{"compound": "Cd₄ZnSe₅", "space_group": "R3m, rhombohedral", "method": "HSE06 with spin–orbit coupling", "undoped Seebeck coefficient with scattering by density of states (900 K) [μV/K]": -812}
{"compound": "Sr2NbN3", "space_group": "Cmc21", "method": "HSE06", "electronic permittivity": 4.87, "refractive index": 2.21, "birefringence": 0.035, "reflectance below the gap": 0.142, "electronic polarisability [Å³ per formula unit]": 15.2}